First-principles data

crystal	space group	system	theory	result
TiNiP	Pnma	(210) surface, no spin	r2SCAN	surface energy 1.63 J/m2
Hf2Se5	P21/m	-	r²SCAN+rVV10	area-normalized exfoliation energy 22.4 meV Å⁻²
Bi2O3	Pna21	-	a learned potential, harmonic, on a structure that the potential relaxed and DFT didn't	lowest Γ-point optical phonon frequency from a machine-learned potential (negative if imaginary) 21 1/cm; highest Γ-point phonon frequency without LO-TO splitting (machine-learning potential) 581 1/cm; lowest phonon frequency at cell-doubling wavevectors from a machine-learning potential (negative if imaginary) -22 1/cm; most negative phonon frequency (MLIP, 0 if no imaginary modes) -22 1/cm; maximum phonon frequency (machine-learning potential) 593 1/cm
Ni5SiB2(213)	I4/mcm, no. 140	no spin	r2SCAN	surface energy 2.10 J/m2